DFT results

Q: What does GGA-PBEsol give for Cd$_{2}$SeTe in P$\bar{4}$m2, No. 115 (+2% biaxial strain parallel to (001))?
A: The lowest optical phonon frequency at Γ (imaginary shown as negative) is 40.77 cm^-1.

Q: What does PBE+D3(BJ) give for WSSe in R3m (at 2 GPa)?
A: The lowest optical phonon frequency at Γ (imaginary shown as negative) is 204.6 cm^-1, the average high-frequency dielectric constant is 13.21 and the directionally averaged long-wavelength refractive index is 3.635.

Task: estimate the MACE-MPA-0 (machine-learned potential) result for Ba$_{2}$NiCl$_{4}$I$_{2}$ in I4/mmm, No. 139.
Answer: lowest optical phonon frequency at Γ (imaginary shown as negative) -27.39 cm^-1

Q: What does MACE-MPA-0 (machine-learned potential) give for HfTaNb$_{2}$N$_{4}$ in R$\bar{3}$m, No. 166?
A: The lowest optical phonon frequency at Γ (imaginary shown as negative) is -37.96 cm^-1.